L13 Pt3Cu / r2SCAN+D3(BJ)-ATM / electronic DOS in a window of about ±0.4 eV centered on the Fermi energy: 0.879 states/eV per atom
La3In2 (Immm) / DFT-r2SCAN / electronic DOS in a window of about ±0.4 eV centered on the Fermi energy: 0.797 states/eV per atom
Ba3Al5 (P63/mmc), neutral vacancy on the Ba sublattice (14-fold site), 32-atom cell / N12-SX / electronic DOS in a window of about ±0.4 eV centered on the Fermi energy: 0.395 states/eV per atom
Hf5NbN6 (R32) / DFT-PBEsol / electronic DOS in a window of about ±0.4 eV centered on the Fermi energy: 0.282 states/eV per atom / isotropic shear modulus μ (Hill approximation): 170.6 GPa / E_VRH: 427.4 GPa / stiffness matrix element C11: 553.3 GPa / stiffness matrix element C12: 156.8 GPa / stiffness matrix element C13: 148.3 GPa
Mn3CoSi4 (R3), Ni replacing Co, 1 in 4 / DFT-PBEsol / electronic DOS in a window of about ±0.4 eV centered on the Fermi energy: 0.796 states/eV per atom / electron spin polarization in an energy window around EF: -2.72 % / M_tot per cell: 5.837 μ_B / maximum atom-resolved spin moment: 0.552 μ_B
Au (Fm-3m), substitutional Na, 1 in 27 / rev-vdW-DF2 (remark: doubtful) / electronic DOS in a window of about ±0.4 eV centered on the Fermi energy: 0.288 states/eV per atom
Ti3InO (Cmcm), neutral In vacancy, 30-atom cell / vdW-DF2 / electronic DOS in a window of about ±0.4 eV centered on the Fermi energy: 0.773 states/eV per atom
ordered ZrTa0.25Nb0.75N2 (Amm2), C replacing N (next to 3 Nb, 1 Ta and 2 Zr), 1 in 16 / DFT-HSE06 / electronic DOS in a window of about ±0.4 eV centered on the Fermi energy: 0.322 states/eV per atom
PtPd3Te8 (P-3m1), S substituting for Te (site 4 of 4), 4.17% S / r2SCAN+SOC / electronic DOS in a window of about ±0.4 eV centered on the Fermi energy: 0.432 states/eV per atom
Y2CoPtC (P4/mmm), Zn replacing Co, 1 in 6 / DFT-HSE06 / electronic DOS in a window of about ±0.4 eV centered on the Fermi energy: 0.381 states/eV per atom
La6SiP2Se3 (C2/m), neutral H interstitial, 36-atom cell / DFT-PBEsol / electronic DOS in a window of about ±0.4 eV centered on the Fermi energy: 0.359 states/eV per atom
PdAu7 (Fm-3m) / TM / electronic DOS in a window of about ±0.4 eV centered on the Fermi energy: 0.280 states/eV per atom
V3AlC2 (P63/mmc), neutral H interstitial, 48-atom cell / DFT-r2SCAN / electronic DOS in a window of about ±0.4 eV centered on the Fermi energy: 0.485 states/eV per atom
AuCu14Al (Amm2), neutral Au-on-Cu antisite (site 2 of 7), 48-atom cell / HISS / electronic DOS in a window of about ±0.4 eV centered on the Fermi energy: 0.214 states/eV per atom
NbAlC (P4/nmm), neutral vacancy on the C sublattice, 48-atom cell / DFT-r2SCAN / electronic DOS in a window of about ±0.4 eV centered on the Fermi energy: 0.437 states/eV per atom
Ca2Ni3GaSi4 (P-4m2), Sr replacing Ca, 1 in 8 / DFT-PBEsol / electronic DOS in a window of about ±0.4 eV centered on the Fermi energy: 0.402 states/eV per atom
Zr4FeNi (I422), Co substituting for Fe, 1 in 4 / DFT-r2SCAN / electronic DOS in a window of about ±0.4 eV centered on the Fermi energy: 1.073 states/eV per atom
Sr2PtPd3Si4 (C222), In substituting for Pd (4-fold site), 1 in 9 / GAM / electronic DOS in a window of about ±0.4 eV centered on the Fermi energy: 0.453 states/eV per atom
ordered CaAg2Sn1.5Ge0.5 (Amm2) / MS-PBEl / electronic DOS in a window of about ±0.4 eV centered on the Fermi energy: 0.355 states/eV per atom
ordered WGe0.25Si1.75 (P4mm), Al replacing Si (site 4 of 5), 1 in 28 / DFT-HSE06 / electronic DOS in a window of about ±0.4 eV centered on the Fermi energy: 0.118 states/eV per atom
Zr3PdNiCuAl3 (P-6), neutral native Zr interstitial, 27-atom cell / HISS / electronic DOS in a window of about ±0.4 eV centered on the Fermi energy: 0.379 states/eV per atom
Ba3Sr3AgZn2 (P31m), Ga substituting for Zn, 1 in 6 / DFT-HSE06 / electronic DOS in a window of about ±0.4 eV centered on the Fermi energy: 1.009 states/eV per atom
Ca2MgPt7P3 (I-4m2), neutral vacancy on the Pt sublattice (site 4 of 4), 26-atom cell / HSE12 / electronic DOS in a window of about ±0.4 eV centered on the Fermi energy: 0.287 states/eV per atom
B2 TiCo / revTPSS / electronic DOS in a window of about ±0.4 eV centered on the Fermi energy: 0.846 states/eV per atom / electron spin polarization in an energy window around EF: 47.33 % / maximum atom-resolved spin moment: 1.019 μ_B